{"compound": "interstitial oxygen near the interface between amorphous Al₂O₃ and the underlying amorphous InGa₃Zn₂O₈", "system": "at a depth of 2.4 Å in amorphous Al₂O₃ from interface 1, bonded to 3 Al + 1 O for q = 0 and to 4 Al for q = -2", "method": "TASK", "remark": "one site in one model; shallow levels aren't counted", "preferred charge state for a Fermi level at the valence band top of amorphous InGa₃Zn₂O₈ [e]": 0.00, "thermodynamically stable charge state for EF at the a-InGa₃Zn₂O₈ CBM [e]": -2}
{"compound": "an O vacancy with added S near the interface of amorphous HfO2 on amorphous InGa3Zn2O8", "system": "0.7 Å into the amorphous InGa3Zn2O8 from interface 1", "method": "r²SCAN", "remark": "one site in one model; shallow levels aren't counted; includes a wider rearrangement of the stack; a more oxidized form may be more stable", "preferred charge state for a Fermi level at the valence band top of amorphous InGa₃Zn₂O₈ [e]": 6}